DFT results

- tetragonal intermetallic Mn2NiZn (1 1 0) surface in P4/mmm, tetragonal, 6.1 Å film: GGA-PBEsol magnetic moment 2.01 μB/atom